DFT results

orthorhombic Ti<sub>4</sub>Fe<sub>2</sub>Ir<sub>4</sub>Pd<sub>2</sub>Zn<sub>3</sub>Ga in Fmm2, No. 42 | HSE (remark: doubtful: it includes the strain energy of another functional's geometry) | formation energy from the elements -0.6 eV atom⁻¹
CdZn4SSe4 in I-4m2 | GGA-PBEsol | formation energy from the elements -0.7 eV atom⁻¹
MoVS4 in Cm | rVV10 | formation energy from the elements -1.0 eV atom⁻¹
cubic ZrAuIn in F-43m, No. 216 | GGA-PBEsol | formation energy from the elements -0.5 eV atom⁻¹
trigonal ordered Fr<sub>2</sub>KI<sub>0.5</sub>Cl<sub>2.5</sub> in P-3m1, No. 164 | r²SCAN | formation energy from the elements -2.1 eV atom⁻¹
Co2ZnSi in P4/mmm | r2SCAN+rVV10 | formation energy from the elements -0.3 eV atom⁻¹
cubic Pd<sub>2</sub>AuZn in Fm-3m, No. 225 | r2SCAN+SOC | formation energy from the elements -0.4 eV atom⁻¹
NaPoSe2 in I41/amd | TM (remark: doubtful: it includes the strain energy of another functional's geometry) | formation energy from the elements -0.6 eV atom⁻¹